Computed values

We ran DFT-PBEsol on tetragonal Fe7CoPdNi5 [P4mm] (-0.5% biaxial strain parallel to (001)) and found that its theoretical band gap is 0.0 eV.
When Cs2FeGaS4 [C2] (+3% biaxial strain in the (001) plane) is calculated with WC, the largest spin moment on one atom is 3.524 μB.
When trigonal Mg3Zn5S7Se [P3m1] (-1% biaxial strain parallel to (11-20)) is calculated with DFT-PBEsol, the lattice constant a is 3.866 Å, the lattice constant c is 25.23 Å, the density is 3.542 g/cm³, the mean distance to the nearest neighbour is 2.346 Å, the shortest distance from Mg to its first shell of neighbours is 2.394 Å and the longest distance from Mg to its first shell of neighbours is 2.437 Å.
We ran DFT-PBE on a two-dimensional crystal of VOBr (vanadium(III) oxide bromide) and found that its density of states within about 0.2 eV of the Fermi level is 0.807 states/eV per atom, its spin polarisation near the Fermi level is 100 % and its largest spin moment on one atom is 1.888 μB.